First-principles data

[PBEsol+D3(BJ)] Li2SiO3 (space group Cmc21), (110) surface, 14.0 Å film: ionization potential = 5.7 eV
[r2SCAN meta-GGA] Sc8P2As2Bi3Sb (space group No. 12): volume = 23 Å³/atom
[HSE06 hybrid DFT] Ga3MnY2 (space group No. 194) (remark: doubtful: it includes the strain energy of another functional's geometry): formation energy = -0.6 eV/atom
[HSE06 hybrid DFT] ZnCuMg4(100) (space group No. 97), 6.5 Å film (remark: doubtful: it includes the strain energy of another functional's geometry): surface energy = 1.0 J/m2
[SCAN+rVV10] SnZnAg2S4 (space group No. 121), Pb incorporated on the Ag sublattice (PbAg), 1 in 8: theoretical widest gap near the Fermi level = 0.600 eV, theoretical gap between filled and empty levels = 0.000 eV
[r2SCAN meta-GGA] α-HGaO2 (space group Pnma), (010) surface, 5.9 Å film: ionization potential = 7.6 eV
[GGA-PBEsol] Bi2Mg2RbCs (space group No. 99), neutral Bi-site vacancy (VBi) (site 1 of 2), 24-atom cell, from the pure elements (remark: doubtful): formation energy = 2.8 eV
[DFT-LDA] Al3AuPt2Zr3 (space group No. 189) (remark: doubtful: it includes the strain energy of another functional's geometry): formation energy = -0.9 eV/atom
[SevenNet-0 (machine-learned potential)] GaNiMnV (space group No. 216): volume = 12 Å³/atom
[r2SCAN meta-GGA] AgBC4N4 (space group No. 215), Lu incorporated on the Ag sublattice (LuAg), 1 in 4: net spin moment of the cell = 2 μB
[DFT-LDA] AlNbTiN (space group No. 187), neutral antisite Nb on the Al sublattice (NbAl) (next to 6 Al and 6 Nb), 32-atom cell, from the pure elements (remark: doubtful: it includes the strain energy of another functional's geometry): formation energy = 1.0 eV
[HSE06 hybrid DFT] AuFeSb4 (space group No. 14), Pd incorporated on the Au sublattice (PdAu), 1 in 4: substitution energy = -0.9 eV